Calculated properties

When the (100) surface of Mg7Sn in I4/mmm (4.5 Å film) is calculated with DFT-r2SCAN, the γ$_{surf}$ is 0.76 J m⁻².
We ran DFT-r2SCAN on the (110) surface of Ti5NiGa4 in P4/mmm (3.9 Å film) and found that its γ$_{surf}$ is 1.52 J m⁻².
We ran PBEsol+SOC on bcc Fe (110) (5.9-Å-thick slab) and found that its γ$_{surf}$ is 2.93 J m⁻². In the lab, Fe (Im-3m) shows a mean surface energy of 2.1 J/m² (generally measured just below the melting point).
We ran r2SCAN+D3(BJ)-ATM+SOC on Y$_{2}$BiTe (11$\bar{2}$0) in No. 166 (8.7-Å-thick slab) (remark: doubtful: it includes the strain energy of another functional's geometry) and found that its γ$_{surf}$ is 1.00 J m⁻².
When Ca$_{4}$IrCu (001) in No. 15 (8.0-Å-thick slab) is calculated with DFT-HSE06 (remark: doubtful: it includes the strain energy of another functional's geometry), the γ$_{surf}$ is 0.68 J m⁻².
When ordered In$_{0.75}$Al$_{0.25}$P (11$\bar{2}$0) in No. 166 (5.7-Å-thick slab) is calculated with DFT-r2SCAN, the γ$_{surf}$ is 0.85 J m⁻².
When SrSn$_{2}$Te$_{3}$ (100) in No. 71 (9.1-Å-thick slab) is calculated with r2SCAN+SOC (remark: doubtful: it includes the strain energy of another functional's geometry), the γ$_{surf}$ is 0.26 J m⁻².
When Pb$_{4}$SnS$_{4}$Se (010) in No. 8 (4.2-Å-thick slab) is calculated with DFT-HSE06, the γ$_{surf}$ is 0.13 J m⁻².
When Ga$_{2}$AlAs$_{3}$ (010) in No. 9 (6.9-Å-thick slab) is calculated with DFT-HSE06, the γ$_{surf}$ is 0.60 J m⁻².
When the (001) surface of Sc3Hf2N4 in C2/m (20.2 Å film) is calculated with DFT-r2SCAN, the γ$_{surf}$ is 2.13 J m⁻².
We ran DFT-PBEsol on the (10-10) surface of Mg2Ga in R32 (4.6 Å film) and found that its γ$_{surf}$ is 0.80 J m⁻².
We ran DFT-r2SCAN on beta-CsBiS$_{2}$ (001) (10.8-Å-thick slab) and found that its γ$_{surf}$ is 0.23 J m⁻².
When BaAuSn (11$\bar{2}$0) in No. 194 (4.7-Å-thick slab) is calculated with rev-vdW-DF2 (remark: doubtful: it includes the strain energy of another functional's geometry), the γ$_{surf}$ is 0.66 J m⁻².
When MgV$_{4}$GaC$_{2}$ (11$\bar{2}$0) in No. 187 (4.4-Å-thick slab) is calculated with DFT-HSE06 (remark: doubtful: it includes the strain energy of another functional's geometry), the γ$_{surf}$ is 2.38 J m⁻².
When Ti$_{3}$Ni$_{2}$ (110) in No. 123 (8.4-Å-thick slab) is calculated with DFT-PBEsol, the γ$_{surf}$ is 1.85 J m⁻².
We ran mBEEF on the (11-20) surface of SrIrCuZn in R3m (10.7 Å film) (remark: doubtful: it includes the strain energy of another functional's geometry) and found that its γ$_{surf}$ is 1.05 J m⁻².
We ran PET-MAD-S 1.6 (machine-learned potential) on TiPd$_{2}$In (10$\bar{1}$0) in No. 194 (7.6-Å-thick slab) and found that its γ$_{surf}$ is 1.68 J m⁻².
When the (10-10) surface of Sr6RhGa2 in P-62m (15.3 Å film) is calculated with PET-OMAD-S (machine-learned potential), the γ$_{surf}$ is 0.41 J m⁻².
When orthorhombic-I HfO$_{2}$ (010) (5.0-Å-thick slab) is calculated with DFT-r2SCAN, the γ$_{surf}$ is 1.89 J m⁻².
When the (010) surface of Hf4TiC2N3 in Immm (9.0 Å film) is calculated with DFT (LDA) (remark: doubtful: it includes the strain energy of another functional's geometry), the γ$_{surf}$ is 1.95 J m⁻².
When Ge$_{9}$C (100) in No. 44 (7.7-Å-thick slab) is calculated with DFT-HSE06 (remark: doubtful: it includes the strain energy of another functional's geometry), the γ$_{surf}$ is 1.00 J m⁻².
When MoPt$_{2}$ (001) in No. 71 (4.1-Å-thick slab) is calculated with PET-OMat-S (machine-learned potential), the γ$_{surf}$ is 2.25 J m⁻².
We ran PET-OMAD-S (machine-learned potential) on ordered In$_{0.5}$Ga$_{0.5}$N (100) in No. 26 (8.3-Å-thick slab) and found that its γ$_{surf}$ is 1.53 J m⁻².
We ran PET-OMAD-S (machine-learned potential) on CdHgZn$_{3}$Te$_{5}$ (010) in No. 8 (6.6-Å-thick slab) and found that its γ$_{surf}$ is 0.28 J m⁻².
When the (10-11) surface of CaSnO3 in R-3 (18.2 Å film) is calculated with DFT-r2SCAN, the γ$_{surf}$ is 1.46 J m⁻².
We ran DFT-PBEsol on K$_{5}$CuSb$_{2}$ (10$\bar{1}$0) in No. 166 (5.1-Å-thick slab) and found that its γ$_{surf}$ is 0.29 J m⁻².
We ran DFT (LDA) on CaMg$_{4}$Pd$_{2}$ (001) in No. 136 (11.0-Å-thick slab) (remark: doubtful: it includes the strain energy of another functional's geometry) and found that its γ$_{surf}$ is 1.02 J m⁻².
We ran SevenNet-l3i5 (machine-learned potential) on Sr$_{2}$Sb$_{2}$Te (101) in No. 139 (16.6-Å-thick slab) and found that its γ$_{surf}$ is 0.19 J m⁻².
When MnCoSn$_{4}$ (100) in No. 97 (9.6-Å-thick slab) is calculated with DFT-PBEsol, the γ$_{surf}$ is 1.03 J m⁻².
We ran DFT-r2SCAN on La$_{2}$CoPtGe$_{4}$ (010) in No. 38 (4.3-Å-thick slab) and found that its γ$_{surf}$ is 1.21 J m⁻².
We ran DFT-PBEsol on Ba$_{2}$PtSi (11$\bar{2}$0) in No. 160 (4.3-Å-thick slab) and found that its γ$_{surf}$ is 0.60 J m⁻².
When BaCu$_{2}$Te$_{2}$ (010) in No. 62 (6.6-Å-thick slab) is calculated with DFT-HSE06, the γ$_{surf}$ is 0.44 J m⁻².